Simulation summary

r2SCAN-D4/SMD//B3LYP-D4 run on Si-Si scission by HF(aq) (Si model cluster: Si(SiH₃)₂(OH)-SiH₃), 6 further explicit waters, etchant at 1 mol/L, an alternative to the lowest path found, associative path (remark: this method missed its lab check) finished: Gibbs energy barrier at 25 °C (largest rise from the reactants or any minimum reached first) = 95.3 kJ/mol
DD-PBE0 on HSE06 geometries run on bixbyite In₂O₃ in Ia-3, Ca_In defect, charge 0, spin 1/2, on the In site with 6 O at a mean 2.18 Å, about C1 symmetry, nucleus: In with 6 O at 2.13 to 2.29 Å, 4.83 Å from the atom with the most spin (remark: a lower, rearranged state exists) finished: quadrupole coupling eQVzz/h of ¹¹⁵In = -97.9 MHz, net spin on the atom (in its Voronoi cell) = 0.000 electrons
RPBE//r2SCAN+rVV10 run on OH/H-terminated Si(100)-(2×1), one of each per dimer, with all OH groups on the same side of the dimer row, reaction O-H* + SiH2(NEt2)2 → O-SiH2(NEt2)* + HNEt2 (first ligand exchange), 1.18 nm² cell (remark: not checked against measurements) finished: adsorption energy before reaction (negative if bound) = 0.26 eV, reaction energy (from the separated reactants to the separated products) = -0.44 eV, reaction energy (from the separated reactants to the separated products, at the best site found) = -0.48 eV, reaction energy (from the separated reactants to the adsorbed products, before desorption) = -0.16 eV, desorption energy of the gaseous product = -0.28 eV
r2SCAN meta-GGA run on low-density amorphous InGaZnO₄ (4.75 g/cm³), Zn atom (bonded to 4 O; 3.40 Å from the defect) at interstitial H (charge +1; as a hydroxyl; nearest metals Ga at 2.4 Å, In at 2.6 Å, Zn at 2.8 Å, Ga at 3.2 Å and Zn at 3.3 Å) (remark: such values missed their lab check; a learned potential made the glass) finished: quadrupole coupling C_Q of ⁶⁷Zn = 13.5 MHz, field-gradient asymmetry η = 0.66
ωB97M-V//ωB97X-D3(BJ) run on the gas-phase dissociation ZnBrI⁺ → ZnI + Br⁺ (remark: not checked against measurements) finished: dissociation energy at 0 K = 5.63 eV
CCSD(T)//ωB97X-D3(BJ) run on the gas-phase dissociative ionization e⁻ + Zn(NEtMe) → Zn + NEtMe⁺ (rearranged) + 2 e⁻ (remark: not checked against measurements) finished: thermochemical threshold energy at 0 K = 5.80 eV
scalar-relativistic Hartree-Fock run on isolated neutral Cd–Hf atom pair, lowest electronic state found, relative to the separate atoms (remark: not checked against measurements; lacks spin-orbit coupling, which matters here) finished: interaction energy (1.1 Å apart) = 163.5 eV, interaction energy (1.2 Å apart) = 107.5 eV, interaction energy (1.3 Å apart) = 71.95 eV, interaction energy (1.4 Å apart) = 48.88 eV, interaction energy (1.5 Å apart) = 33.72 eV, interaction energy (1.6 Å apart) = 23.63 eV
r2SCAN+rVV10 run on wurtzite CoO(0001) with 5.7 bridging OH per nm² (a model of cobalt's native oxide), reaction C5H7O2* + H2 → Hacac + H* at a full inhibitor layer of acetylacetone (enol) (bound by Hacac + OH* → C5H7O2* + H2O; 2.8 per nm²), 1.40 nm² cell (remark: this method missed its lab check on layers' densities and losses) finished: reaction energy (from the separated reactants to the adsorbed products) = 1.12 eV, reaction energy (from the separated reactants to the separated products) = 1.95 eV, reaction energy (from the separated reactants to the separated products, with the surface annealed) = 1.82 eV, desorption energy of the gaseous product = 0.83 eV
RPBE-D3//r2SCAN+rVV10 run on imidazole adsorbed on amorphous SiO2 with 4.1 F per nm², coverage 0.69 per nm², intact (remark: not checked against measurements; distant slab atoms move, so it may depend on the cell's size; one small patch, and a learned potential made the glass; the surface is metastable, as it has a lower form) finished: adsorption energy (negative if bound) = -0.74 eV
HSE06 hybrid DFT run on substitutional defect (CO)_Te in an unsupported 2H-MoTe₂ monolayer (remark: such values missed their lab check) finished: transition level above valence band (+1/0) = -0.04 eV, transition level below conduction band (+1/0) = 1.61 eV, transition level relative to the vacuum level (+1/0) = -5.26 eV, transition level above valence band (0/-1) = 1.06 eV, transition level below conduction band (0/-1) = 0.50 eV, transition level relative to the vacuum level (0/-1) = -4.15 eV
PBEsol ΔSCF on r2SCAN geometries run on zircon (O₄SiZr), V_Zr defect, charge -4, atom: O with 1 Si at 1.59 Å and 1 Zr at 2.06 Å, 2.2 Å from the defect (remark: such values missed their lab check) finished: core-level O 1s binding-energy shift (relative to the perfect crystal) = -2.16 eV
HSE06 (partly with r2SCAN force constants) + T-matrix and Boltzmann transport run on beta-N₄Si₃, C_N defect, 2c (on the threefold axis) N site, neutral, 1 unpaired electron, 1e20 defects/cm³, averaged over directions (remark: the same calculation in r2SCAN missed its lab check; leaves out scattering by the defect's spin or reorientation; this method makes the pure crystal's conductivity far too high) finished: lattice thermal conductivity at 200 K = 302 W/(m K), lattice thermal conductivity at 400 K = 123 W/(m K), lattice thermal conductivity at 600 K = 75.7 W/(m K)
LAK on r2SCAN geometries run on amorphous oxide of Ga and Zn in the atomic ratio 5:1, Ga atom (bonded to 4 O; 3.26 Å from the defect) at an O vacancy (charge +2; the missing O was bonded to 1 Ga and 2 Zn; nearest metals Ga at 2.3 Å, Zn at 2.9 Å, Ga at 2.9 Å, Zn at 2.9 Å and Ga at 3.3 Å) (remark: such values missed their lab check; a learned potential made the glass; the sign means little, as η is near 1) finished: quadrupole coupling C_Q of ⁷¹Ga = -15.6 MHz
RPBE//rev-vdW-DF2 run on OH(ads) on PhEt/Mo(110) (PhEt coverage 1.7 nm⁻²), 1.75 nm² cell, PhEt: ethylbenzene (remark: the same calculation in rev-vdW-DF2 missed its lab check on clean surfaces; the search may have missed a lower arrangement of the layer) finished: formation energy (against H2O(g) and H2(g)) = -0.58 eV
RPBE//r2SCAN+rVV10 run on mixed-dimer (2×4) reconstruction of clean InP(001), reaction Zn(C2H5)2(g) → ZnC2H5* + C2H5* (dissociative adsorption; ZnC2H5 goes to the P atom and C2H5 to the In atom) at the two atoms of one dimer (bare In and bare P), 2.77 nm² cell (remark: not checked against measurements) finished: adsorption energy before reaction (negative if bound) = 0.23 eV, reaction energy (from the separated reactants to the product) = -0.61 eV
PBEsol on r2SCAN+rVV10 geometries run on a free-standing (011) film of 8 cation layers cut from polar orthorhombic (Pca21) ZrO2, polar axis c, with 1 H2O taken up on each face per 38 Å² cell (remark: not checked against measurements; includes the effect of the field from its faces' net charge; it may have no barrier to the lower form; only metastable) finished: excess energy per surface area (mean of both faces, relative to the crystal and free H2O at 0 K) = 0.844 J/m², energy relative to the bulk monoclinic (P21/c) phase and free H2O at 0 K = 301.4 meV per cation
PBE0-D3(BJ)//ωB97X-D3(BJ) run on H⁻ + CHCHO⁺ (rearranged) ion-pair channel of gas-phase CH₂CHO under electron impact, parent molecule: vinoxy radical (remark: not checked against measurements) finished: thermochemical threshold energy at 0 K = 10.49 eV
r2SCAN-D4//ωB97X-D3(BJ) run on gaseous RhBr4⁻, triplet, anion of: rhodium tetrabromide (remark: a ground state's spin is unsure) finished: electronic energy of the singlet relative to the triplet = 0.35 eV
PBEsol (partly with r2SCAN force constants) + T-matrix and Boltzmann transport run on monoclinic HfO₂, S_O defect, threefold O site, neutral, S relaxed off the site, 1e20 defects/cm³ (remark: the same calculation in r2SCAN missed its lab check; the host's anharmonic force constants fit less well than usual) finished: mean phonon-defect scattering rate (1.5 THz) = 2.2 ns⁻¹, mean phonon-defect scattering rate (2 THz) = 9.4 ns⁻¹, mean phonon-defect scattering rate (3 THz) = 47 ns⁻¹, mean phonon-defect scattering rate (4 THz) = 61 ns⁻¹, mean phonon-defect scattering rate (6 THz) = 98 ns⁻¹, mean phonon-defect scattering rate (8 THz) = 120 ns⁻¹
HSE06 (partly with r2SCAN force constants) + T-matrix and Boltzmann transport run on GaP, Co_Ga defect, charge -1, 3 unpaired electrons, no free-carrier scattering, 1e20 defects/cm³ (remark: the same calculation in r2SCAN missed its lab check on dopants that give free carriers; the defect's scattering is probably a little low; leaves out scattering by the defect's spin or reorientation; the change in the bonds probably reaches beyond the atoms calculated) finished: lattice thermal conductivity at 300 K (with only the defect's force-constant change) = 93.6 W/(m K)
RPBE//rev-vdW-DF2 run on elementary step Al(CH₃)₃I(ads) + Cu(ads) → Al(CH₃)₂I(ads) + Cu(CH₃)(ads) on θ-CuAl₂(001) with Al termination (remark: this method puts whole depositions too far uphill; the surface itself rearranges) finished: reaction energy (each species adsorbed separately) = -0.39 eV
transition-state theory with Eckart tunneling on r2SCAN-D4//ωB97X-D3(BJ) run on gas-phase abstraction Ru(dmbd)(CO)3 + NH2 → Ru(CH3C(CH2)C(CH2)CH2)(CO)3 + NH3, dmbd: 2,3-dimethylbutadiene (remark: not checked against measurements) finished: log10 of the rate constant in cm³ molecule⁻¹ s⁻¹ (100 °C, high-pressure limit) = -13.9, log10 of the rate constant in cm³ molecule⁻¹ s⁻¹ (200 °C, high-pressure limit) = -13.8, log10 of the rate constant in cm³ molecule⁻¹ s⁻¹ (300 °C, high-pressure limit) = -13.7, log10 of the rate constant in cm³ molecule⁻¹ s⁻¹ (400 °C, high-pressure limit) = -13.6
HSE06 on r2SCAN geometries run on amorphous oxide of In and Zn in the atomic ratio 1:3, O atom (bonded to 2 In and 2 Zn; 2.75 Å from the defect) at an O vacancy holding one H (charge -1; as H on metal; the missing O was bonded to 2 In and 2 Zn; nearest metals Zn at 1.8 Å, In at 2.0 Å, In at 2.3 Å, Zn at 2.4 Å and Zn at 3.3 Å) (remark: such values missed their lab check; a learned potential made the glass; it may ionize in a larger cell; metals trap two of the electrons, and in HSE06 such forms are almost never as stable as charge +1) finished: quadrupole coupling C_Q of ¹⁷O = 1.36 MHz
RPBE run on Si on the Ti site at the (113) twin boundary in C54 TiSi₂, one antisite atom per 0.72 nm², with a the shortest axis and c the longest (remark: not checked against measurements; the fracture surfaces are metastable) finished: Rice-Wang change in the work of separation per antisite atom (negative if embrittling) (antisite atom left where the cleavage finds it) = -0.43 eV